First-principles data

Formula	Symmetry	Case	Functional	Remark	Result
AlCpCl2* → AlCpCl* + Cl* on the Al/Ru-terminated RuAl(110) surface	-	-	rev-vdW-DF2	this method puts whole depositions too far uphill; an adsorbate's ring lies on the surface, and has nearly left its metal	reaction energy E_rxn, non-interacting separate adsorbates 0.29 eV
the aqueous oxidation of the Ge-Si bond of GeH2(SiH3)-SiH3 (a cluster model of SiGe) by H2O2 with H3O⁺	-	3 further explicit waters, etchant at 1 mol/L, its parts already together, one-step oxidation	PBE0-D3(BJ)/SMD//B3LYP-D4	this method missed its lab check; the change with temperature is unreliable; ωB97M-V's barriers for Ge and SiGe are far above those from measured etch rates	common logarithm of the transition-state theory (TST) rate per bond per second with 1 molar pre-associated etchant at 80 °C -6.5
reaction in which H2O2 in water oxidizes the indium–arsenic bond of the InAs model cluster In(OH)2(H2O)-AsH2	-	oxidation via a stepwise pathway, no additional explicit solvent water, etchant at 1 M	DLPNO-CCSD(T)/CBS//B3LYP-D4 plus ωB97M-V/SMD solvation	this method missed its lab check; in ωB97M-V/SMD it lies below a neighboring minimum, so is no barrier from that side; includes the metal's uptake of water; the metal may hold too few waters	ΔG‡ of TS2 (2 H transfers) measured from the separated reactants at 25 °C -225.5 kJ/mol
cubic diamond (carbon)	-	substitutional S adjacent to substitutional Mg, charge +1, spin 1/2, about C3v symmetry, nucleus: C with 4 C at 1.50 to 1.60 Å and 1 Mg at 1.95 Å, 1.59 Å from the atom with the most spin, mean of 3 alike	r2SCAN on HSE06 geometries	-	Voronoi atomic spin population ρ 0.018 electrons
sublimation 1/2 Hf2(C8H14NO2)2(OiPr)6(s) → HfC17H35NO5(g) (C8H14NO2 has SMILES COCCN=C(C)C=C(C)[O-])	-	hypothetical P-1 molecular crystal with the packing of its Zr counterpart, primitive cell with Z = 1	r2SCAN+rVV10//rev-vdW-DF2	the same calculation in rev-vdW-DF2 missed its lab check on differences between like compounds	energy of sublimation in the static-lattice approximation 182.1 kJ/mol; molar enthalpy of sublimation at T = 298 K 176.5 kJ/mol
gas-phase protolysis TiCpCl3 + HI → TiCpCl2I + HCl	-	-	transition-state theory with Eckart tunneling on ωB97M-V//ωB97X-D3(BJ)	this method missed its lab check on rates	log10 rate constant (cm3 molecule-1 s-1, 100 °C, high-P limit) -24.9; log10 rate constant (cm3 molecule-1 s-1, 200 °C, high-P limit) -22.6; log10 rate constant (cm3 molecule-1 s-1, 300 °C, high-P limit) -21.1; log10 rate constant (cm3 molecule-1 s-1, 400 °C, high-P limit) -20.1
cyclo[C(CH2CH3)(O)CHCHCHCH]* + O* → cyclo[C(CH2CH3)(O)CHCCHCH]* + OH* on Ir(100)	-	-	optB88-vdW//rev-vdW-DF2	not checked against measurements	reaction energy E_rxn, non-interacting separate adsorbates 0.37 eV
monoclinic zirconia	-	Si substituting for Zr adjacent to Al substituting for Zr, charge 0, spin 1/2, about C1 symmetry, nucleus: O with 1 O at 2.12 Å and 3 Zr at 2.16 to 2.22 Å, with the most spin	HSE06	a lower, rearranged state exists	¹⁷O Fermi contact term -83.6 MHz; ¹⁷O dipolar hyperfine coupling T (A∥ = a_iso + 2T) -91.8 MHz; eQV_zz/h at the ¹⁷O nucleus -8.23 MHz; EFG asymmetry parameter η 0.10; Voronoi atomic spin population ρ 0.571 electrons; s-projected spin magnetization within the atom's PAW sphere 0.014 electrons
CaF2	Fm-3m	interstitial F, net spin 1 μB at charge 0 and 0 μB at charge -1	r2SCAN	from an extrapolated curve; such barriers missed their lab check, and real ones can be far lower	classical hole trapping barrier from configuration-coordinate potential energy curves, defect charge -1 before capture 0.06 eV; Marcus-theory energy barrier to hole capture, initial charge -1 0.11 eV
the aqueous equilibrium [Ag(C3H4N2)(H2O)2]⁺ + C3H4N2 ⇌ [Ag(C3H4N2)2]⁺ + 2 H2O	-	ligand, in any protonation state: pyrazole	r2SCAN-D4/SMD//B3LYP-D4 with 12 explicit outer waters	the same calculation in ωB97M-V/SMD missed its lab check; the method's mean absolute error on like measurements is 2.9 log units	binding constant expressed as log10 K at 25 °C 3.7
bare m-HfO2(-111) surface	-	C atom (bonded to 2 F and C, and to O of the surface) of intact adsorbed hexafluorobutadiene, adsorbed at a surface density of 0.76 × 10¹⁴ per cm²	HSE06 ΔSCF on r2SCAN+rVV10 geometries	not checked against measurements; at best metastable, as a reacted form is lower	C 1s binding energy shift relative to C bonded to 2 F and C in gas-phase C4F6 0.46 eV
subsurface interstitial N under the Co/Si-terminated CoSi(100) surface	-	1.3 N atoms/nm², most stable site up to 2.15 Å deep	BEEF-vdW on rescaled rev-vdW-DF2 geometries	the same calculation in rev-vdW-DF2 missed its lab check on pure metals; the clean slab may be magnetic	N absorption energy E_abs referenced to gas-phase NH3 − 3/2 H2 (negative values are exothermic) 2.65 eV